Simulation summary

a-InGaZnO₄ (cooling rate 270 K/ps), O atom (neighbours Zn at 1.96 Å (which has 4 O), Zn at 1.98 Å (5 O), In at 2.08 Å (4 O), Zn at 2.13 Å (4 O); 3.28 Å from the defect) at an O vacancy (charge +1; the missing O was bonded to 2 In and 1 Ga; nearest metals In at 1.1 Å, In at 2.4 Å, Ga at 2.9 Å, Ga at 3.3 Å and Zn at 3.7 Å) / HSE06 on r2SCAN geometries (remark: a learned potential made the glass; the structure isn't a minimum in HSE06; this form is never the stable one in HSE06) / s contribution to the local spin moment in the PAW sphere: 0.006 electrons / α minus β p-electron population in the atom's PAW sphere: 0.066 electrons